Calculated properties

Within PBEsol, Sc4P2SbAsO16 (space group Immm) (+2.4% uniaxial strain along [010]) is found to have an average volume per atom of 10.6 Å³ per atom.